Computed values

r2SCAN molecular dynamics gives one impact of a neutral 25 eV Ar atom on α-quartz SiO2(0001) with 9.7 geminal silanol groups/nm², dosed with 2.8 HF/nm² (incident along the normal, aimed at a point 0.1 Å from the highest Si atom, on a line that passes 1.57 Å from H 1.6 Å above the top and 1.78 Å from O 1.6 Å above the top, slab at 0 K, at the moment of the greatest force on the projectile) (remark: one trajectory, not a mean) a force on the projectile of 18.5 eV/Å, a distance from the projectile to the nearest O atom of 1.81 Å and a depth of the projectile (below the host's highest atom, negative above it) of -0.87 Å.